First-principles data

Crystal; Space group; System; Functional; Remark; Result
Au3 Cu2 Sn1; P1; -; DFT (PBEsol); -; formation energy per atom -0.04 eV per atom
Ir1 Si3 Y1; I4mm; (100) facet, 6.2 Å film; r2SCAN meta-GGA; -; "mean nearest-neighbor separation 2.472 angstrom; geometric slab thickness excluding atomic radii 4.363 angstrom; minimum interatomic distance 2.277 angstrom"
Sc2 Zn2 Zr3; R3m; -; HSE03; doubtful: the average over energy may be far from the value at the Fermi level itself, and can even change the other way; D(E) averaged from about 0.2 eV below to about 0.2 eV above EF 0.405 states/eV per atom
Sr2CoNbO6; Fm-3m; Zn substituting for Co, 1 in 4; r2SCAN meta-GGA; doubtful: the cells may be in different spin or electronic states, so their differences needn't come from the stated change; substitution energy 2.46 eV
Cd2 Sr1; Imma; (110) facet, 8.5 Å film; WC; -; D(E) averaged from about 0.2 eV below to about 0.2 eV above EF 0.706 states/eV per atom
Ca2 H6 Ru1; Fm3̄m; (111) facet, 16.4 Å film; HSE12s; doubtful: it includes the strain energy of another functional's geometry; surface energy γ 0.56 J m⁻²
Ca1 Mg1 O16 P4 Sn2; C2/m; -; r2SCAN meta-GGA; -; "mean interatomic distance between calcium and its 6 nearest neighbouring atoms 2.334 angstrom; mean interatomic distance between magnesium and its 6 nearest neighbouring atoms 2.219 angstrom"
Ag2 In1 Sr2; -; (101) film, about 9 Å thick (on the ordered crystal's own axes), with Ca for the outermost Sr; HISS; -; calculated electronic band gap 0.00 eV